crystal, case, theory, remark, quadrupole coupling C_Q of ⁷¹Ga [MHz]
low-density amorphous structure of InGaZnO4 at 4.75 grams per cubic centimetre, "Ga atom (bonded to 5 O; 2.73 Å from the defect) at an O vacancy (charge +2; the missing O was bonded to 3 In and 1 Ga; nearest metals In at 2.4 Å, In at 2.6 Å, Ga at 2.7 Å, In at 3.0 Å and Zn at 3.6 Å)", LAK on r²SCAN geometries, such values missed their lab check; a learned potential made the glass; the structure isn't a minimum in HSE06; includes a lasting rearrangement of the glass, -21.2